Computed values

## orthorhombic Rh-Al-Cu compound RhAlCu<sub>2</sub> (Pmm2), (001) in-plane biaxial strain of -1%
r2SCAN meta-GGA results
longest distance from Rh to its first shell of neighbours: 2.750 Å
strain normal to the (001) plane: 0.925 %

## orthorhombic Rh-Cu-Al compound Rh<sub>4</sub>CuAl<sub>3</sub> (Pmmm), at a pressure of 3 GPa
r2SCAN meta-GGA results
longest distance from Rh to its first shell of neighbours: 2.981 Å
change in volume: -1.353 %